rev-vdW-DF2 gives the band of the symmetric C-H stretch of CH2 bonded to two C (one mode per cell) at the reacting site after the step Si-H* + Ru(EtCp)(dmpd) → Si-Ru(EtCp)* + Hdmpd (dmpd = 2,4-dimethylpentadienyl) on H-saturated Si(100)-2×1 (two H per dimer, one on each Si) (cell area 1.2 nm²) (remark: not checked against measurements; the product may have lower forms) an infrared intensity (per cell, field normal to the surface) of 15 km/mol.
r2SCAN+rVV10 predicts that the band of the bend of OH bonded to Hf and Si (one mode per cell) at the reacting site after the step O-H* + Hf(OEt)4 → O-Hf(OEt)3* + EtOH on alpha-cristobalite SiO2 (101) surface carrying 4.9 × 10¹⁴ single silanols/cm² (cell area 1.6 nm²) (remark: not checked against measurements; the product may have lower forms) has an infrared intensity (per cell, field normal to the surface) of 45 km/mol.